Crystal & Case & Functional & Remark & Atoms-in-molecules (AIM) charge of the reacting Al atom at the transition state [e] & Atoms-in-molecules (AIM) charge of the reacting O atom at the transition state [e] & Atoms-in-molecules (AIM) charge of the reacting H atom at the transition state [e] & Atoms-in-molecules (AIM) charge of the reacting S atom at the transition state [e] \\
\hline
a-Al$_2$O$_3$ (7.2 OH/nm²) & reaction CH3S* + H* → MeSH at a full inhibitor layer of methanethiol (bound by MeSH + OH* → CH3S* + H2O; 4.5 per nm²), surface cell area 1.11 nm² & r²SCAN+rVV10 & an unconfirmed saddle; one patch of a glass that a learned potential made; the slab has a lower form & 2.56 & -1.63 & 0.27 & -0.39 \\